Calculated properties

We ran r2SCAN+rVV10 on the reaction Si-N + NH3 → Si-NH2 + H-N of one molecule with one Si-N bond in a-SiOCN containing 11 at.% H (Si₄₀O₄₀N₁₈C₁₀H₁₄ cell) (at one 1.77 Å bond picked as typical, with the attacked Si bonded to 1 O, 2 N and 1 C, and the leaving N to 3 Si at angles of 107° and 122° to the bond, in the product) (remark: the glass is a bond-switching model; other bonds change too) and found that its distance from the attacked Si to the leaving N is 3.32 Å, its distance from the attacked Si to the molecule's N is 1.81 Å, its distance from the molecule's N to the transferred H is 3.37 Å and its distance from the leaving N to the transferred H is 1.02 Å.

We ran r2SCAN+rVV10 on the reaction Si-N + H2 → Si-H + H-N of one molecule with one Si-N bond in Si₃N₄ glass (for one 1.74 Å Si–N linkage taken as typical, its target Si having 4 bonds to N and its leaving N bridging 3 Si at 109° and 130° to the linkage, with the molecule at the site before reaction) (remark: a learned potential made the glass) and found that its distance from the attacked Si to the leaving N is 1.75 Å, its distance from the attacked Si to the molecule's attacking H is 2.60 Å, its distance from the molecule's attacking H to the transferred H is 0.74 Å and its distance from the leaving N to the transferred H is 2.12 Å.